Calculated properties

According to r2SCAN, BCoFe2 [I-4] has a maximum local magnetic moment of 2.58 μ_B, a J_s of 1.92 T, a magnitude of the spin polarisation of the Fermi-level density of states of 43 % and an energy of the lowest non-ferromagnetic order relative to the ferromagnetic state of 111 meV per magnetic atom. According to r2SCAN, Be4CCaN2 [R-3m] has a density ρ of 2.94 g/cm^3, a decomposition energy (negative if stable) of 60 meV/atom and a cohesive energy (E_coh) of 5.15 eV/atom. At the r2SCAN level, Ag2ZnSiS4 [Pc] shows a modulus of elasticity in shear of 20 GPa and an E of 56 GPa. At the r2SCAN level, rhombohedral lanthanum orthoferrite shows a theoretical smallest valence-to-conduction band separation at the same k-point of 1.73 eV.